| crystal | case | method | remark | Si 2p3/2 core-electron binding energy (CEBE) from the adsorbate-free substrate's vacuum level on a scale anchored to one measured line [eV] | Si 2p3/2 BE shift from the substrate signal [eV] |
|---|---|---|---|---|---|
| bare Si(100), with buckled dimers (p(2×2)) | surface Si atom (bonded to H and 3 Si; 0.3 Å below the adsorbate-free surface's top heavy atom) beside reacted HF (split into F (on Si) and H (on Si)), coverage 0.85 per nm² | PBEsol ΔSCF on r2SCAN+rVV10 geometries | other products may be lower | 104.38 | 0.04 |